When the LaInO3(100) (orthorhombic perovskite type)/Rh(111) interface is calculated with r2SCAN+rVV10, the spacing is 1.64 Å. We ran r2SCAN+rVV10 on the Mo2N(101) (anti-anatase type)/TiN(001) interface and found that its spacing is 1.94 Å. We ran r2SCAN+rVV10 on the YF3(010) (β-YF3 type)/Ga(010) interface and found that its spacing is 3.02 Å. When the LiF(001) (rock salt type)/Sn(100) interface is calculated with r2SCAN+rVV10, the spacing is 3.34 Å. When the Sc2O3(110) (bixbyite type)/Ga(010) interface is calculated with r2SCAN+rVV10, the spacing is 1.95 Å. When the Sc2O3(110) (bixbyite type)/Ni(111) interface is calculated with r2SCAN+rVV10, the spacing is 1.74 Å. We ran r2SCAN+rVV10 on Ir(111) on GaPO4(01−12) (berlinite structure) and found that its spacing is 2.09 Å. When the Nb2O5(110) (B-type pentoxide type)/Cu(111) interface is calculated with r2SCAN+rVV10, the spacing is 1.94 Å. When the Y2SiO5(001) (X2 oxyorthosilicate type)/Ag(111) interface is calculated with r2SCAN+rVV10, the spacing is 2.39 Å. We ran r2SCAN+rVV10 on the ZrO2(001) (tetragonal zirconia structure)/Co(0001) interface and found that its spacing is 1.60 Å. When the MgO(001) (rock salt type)/Ni(111) interface is calculated with r2SCAN+rVV10, the spacing is 2.41 Å. We ran r2SCAN+rVV10 on NiAl(110) on CaF2(111) (fluorite structure) and found that its spacing is 2.26 Å. When the CaCO3(10−14) (calcite type)/Ir(111) interface is calculated with r2SCAN+rVV10, the spacing is 2.32 Å. We ran r2SCAN+rVV10 on Cu(111) on HfO2(210) (polar orthorhombic hafnia structure) and found that its spacing is 1.82 Å. When the PbWO4(101) (scheelite type)/Pb(111) interface is calculated with r2SCAN+rVV10, the spacing is 2.87 Å. When the La2SiO5(100) (X1 oxyorthosilicate type)/Tl(0001) interface is calculated with r2SCAN+rVV10, the spacing is 2.76 Å.